Calculated properties

Formula  Symmetry  Method  Volume [Å³ per atom]
orthorhombic ZnRhRuHf  Pmmm, orthorhombic  r2SCAN  15.0